First-principles data

Within DFT (r2SCAN), CuInAl3GaO8 (R3m) (-1% biaxial strain in the (0001) plane) is found to have a frequency of the lowest Γ-point optical mode (negative values denote imaginary frequencies) of 90.80 cm-1.
Within DFT (r2SCAN), Mo2Si3C5 (R3m) (+2% biaxial strain in the (0001) plane, other dimensions held) is found to have a frequency of the lowest Γ-point optical mode (negative values denote imaginary frequencies) of 82.26 cm-1.
Within DFT (PBEsol), BaLiSb (P6₃/mmc) is found to have a frequency of the lowest Γ-point optical mode (negative values denote imaginary frequencies) of 64.05 cm-1, a lattice thermal conductivity at 300 K, averaged over x, y and z of 2.685 W/m-K, a lattice thermal conductivity κ_⊥ (normal to c) at 300 K of 2.751 W/m-K, a c-axis lattice thermal conductivity at 300 K of 2.552 W/m-K and a κ_l,avg (300 K, no isotope scattering) of 2.768 W/m-K.
Cl₆MgSbTl (P312) was studied in PET-OMat-S (machine-learned potential), where its frequency of the lowest Γ-point optical mode (negative values denote imaginary frequencies) equals 32.45 cm-1.
Within MACE-MPA-0 (machine-learned potential), CoFeNi₂ (P4/mmm) ((001) biaxial strain, ε = +2%) is found to have a frequency of the lowest Γ-point optical mode (negative values denote imaginary frequencies) of 173.2 cm-1.
Within DFT (PBEsol), S₃SeSn₂ (R3̄m) ((0001) biaxial strain, ε = -1.2%) is found to have a frequency of the lowest Γ-point optical mode (negative values denote imaginary frequencies) of 52.76 cm-1.
Within hybrid DFT (HSE06), Ba2ScBiO6 (R-3) (+2% biaxial strain in the (0001) plane, other dimensions held) is found to have a frequency of the lowest Γ-point optical mode (negative values denote imaginary frequencies) of 34.76 cm-1.
InMgS₄Sc (Imma) was studied in DFT (r2SCAN), where its frequency of the lowest Γ-point optical mode (negative values denote imaginary frequencies) equals 82.93 cm-1, its lattice thermal conductivity at 300 K, averaged over x, y and z equals 8.848 W/m-K and its κ_l,avg (300 K, no isotope scattering) equals 8.879 W/m-K.
K4AgCl5 (R-3m) was studied in SevenNet-l3i5 (machine-learned potential), where its frequency of the lowest Γ-point optical mode (negative values denote imaginary frequencies) equals 32.66 cm-1.
Within PET-OMat-S (machine-learned potential), C₄PtSi₄Sn (P3m1) ((112̄0) biaxial strain, ε = +1%) is found to have a frequency of the lowest Γ-point optical mode (negative values denote imaginary frequencies) of 52.94 cm-1.
Within HISS, calcium thioaluminate (CaAl₂S₄) (I422) is found to have a frequency of the lowest Γ-point optical mode (negative values denote imaginary frequencies) of 68.04 cm-1.
BiNbO4 (I41/a) was studied in DFT (r2SCAN), where its frequency of the lowest Γ-point optical mode (negative values denote imaginary frequencies) equals 70.01 cm-1.